DFT results

LAK on r2SCAN geometries run on In-Ga-Zn oxide (amorphous, 1:3:6 metal atomic ratio), Zn atom (bonded to 4 O at 1.94 to 2.06 Å), pristine structure from quench run 6 (remark: such values missed their lab check; a learned potential made the glass) finished: nuclear quadrupole coupling constant C_Q of ⁶⁷Zn = 26.9 MHz
DFT-PBEsol run on Ru diffusion along the coincidence interface of Mo(110) with Ti-terminated TiN(111), 14:13 coincidence cell, rotation angle 0.8°, TiN strained by 0.2% and -2.7% (remark: the same calculation in r2SCAN missed its lab check; an idealized interface) finished: ΔE_sub of Ru relative to the most stable Ru state there = 0.00 eV, energy of the Ru_Mo–V_Mo pair relative to the most stable Ru state there = 2.58 eV, energy of interstitial or interstitialcy Ru above the most favourable Ru configuration there = 3.86 eV
DFT-r2SCAN run on PdSi in Pnma, free-standing 0.17 nm thick (010) film, 1 atomic layer, 300 K, current along [100] (remark: not checked against measurements; as cut, the layer is separate chains rather than a bonded sheet; partly reconstructed from the ideal cut) finished: ballistic conductance per unit width G/W = 2.00 G₀/nm, Sharvin conductance per unit cross section G_Sh/A = 0.896 ×10¹⁵ S/m², ballistic G/A as a fraction of the bulk value = 1.48, σ/σ_bulk (same constant τ) = 0.588
HSE06 on r2SCAN geometries run on a-InGaO (In:Ga = 2:1), In atom (bonded to 6 O; 3.26 Å from the defect) at an O vacancy holding one H (charge +1; as H on metal; the missing O was bonded to 1 In and 2 Ga; nearest metals Ga at 1.8 Å, Ga at 2.0 Å, In at 2.6 Å, In at 3.3 Å and In at 3.3 Å) (remark: such values missed their lab check, which had only other elements; a learned potential made the glass) finished: ¹¹⁵In quadrupolar coupling constant C_Q = -177 MHz
ωB97X-D3(BJ) run on the gas-phase ligand exchange Hf(CH3)Cl3 + Al(CH3)3 → Hf(CH3)2Cl2 + Al(CH3)2Cl finished: r(Hf–Cl) of the reacting bond in the first reactant = 2.33 Å, Mayer's bond order for the reacting hafnium-chlorine bond in the first-listed reactant = 1.14, net charge on the Hf atom in reactant 1 by Hirshfeld partitioning = 0.68 e, reacting Al-C bond distance in reactant 2 = 1.96 Å, Mayer bond order of the reacting Al-C bond in the second reactant = 1.05, Hirshfeld charge at the Al center of the second reactant = 0.59 e
RPBE on r2SCAN geometries run on Nb4N3 in I4/mmm, interstitial Pd (remark: not checked against measurements) finished: dissolution energy of Pd, referenced to bulk Pd = 3.92 eV
DD-PBE0 on HSE06 geometries run on beta-Si3N4 in P63/m, interstitial Ir, charge -2, spin 1/2, about C3h symmetry, nucleus: Si with 4 N at 1.78 to 1.86 Å and 1 Ir at 2.45 Å, 2.45 Å from the atom with the most spin, mean of 3 alike (remark: this charge is never the stable one; the isotropic part lacks core polarization) finished: isotropic part of the ²⁹Si hyperfine tensor = -7.94 MHz, ²⁹Si anisotropic hyperfine parameter b (with A∥ = a + 2b) = -4.83 MHz
PBEsol ΔSCF on r2SCAN+rVV10 geometries run on clean MgO(100) slab, O atom (bonded to C, and to 4 Mg of the surface) of intact adsorbed Mo(CO)6, surface coverage 0.71 nm⁻² (remark: not checked against measurements; a bond of the surface opens) finished: shift in O 1s binding energy from O bonded to C in gaseous hexacarbonylmolybdenum = -3.61 eV
HSE06-D3(BJ)//r2SCAN+rVV10 run on ScF3(100) at its fivefold site, reaction Sc* + F* + Htfac(g) → Sc(tfac)* + HF(g) (tfac = trifluoroacetylacetonate) at a top Sc atom (originally bonded to 5 F), 1.62 nm² cell (remark: not checked against measurements; includes a rearrangement of the surface) finished: energy change on ligand uptake = -0.99 eV
PBE0-D3(BJ)/SMD//B3LYP-D4 with no outer waters and a literature proton hydration energy run on reduction of [Te(OH)6] to [TeO3]²⁻ in aqueous solution, taking up 2 e⁻ and releasing 3 H2O (remark: the same calculation in ωB97M-V/SMD missed its lab check; the method's mean absolute error on like measurements is 0.38 V) finished: standard electrode potential relative to the standard hydrogen electrode (SHE) = 0.17 V
DFT-r2SCAN run on a regular Si-Si bond with added H and NH2 near the interface of nitrided SiO2 on Si(001), 1.2 Å into the Si from interface 1 (remark: one site in one model; this method missed its lab check) finished: Si-H bond length, charge state 0 = 1.557 Å, ω_e of the Si-H stretch, charge state 0 = 1745 1/cm, anharmonic ν̃(Si–H) stretch, charge state 0 = 1657 1/cm, harmonic Si-D bond-stretching wavenumber, charge state q = 0 = 1256 1/cm, ν_anh(Si-D), charge 0 = 1208 1/cm
DFT-HSE06 run on zircon (ZrSiO4), nitrogen at the oxygen position next to lanthanum at the zirconium position, charge 0, spin 1, about Cs symmetry, nucleus: La with 7 O at 2.30 to 2.47 Å and 1 N at 2.67 Å, part of the defect, 2.67 Å from the atom with the most spin (remark: the ground state is unsure) finished: site spin magnetisation (Voronoi-cell integration) = 0.024 electrons, PAW-sphere s spin population of the atom = 0.002 electrons, net p-electron spin within the atom's projector augmented-wave sphere = 0.014 electrons, N_d↑ − N_d↓ in the atom's PAW sphere = 0.003 electrons, f-projected spin magnetization within the atom's PAW sphere = 0.002 electrons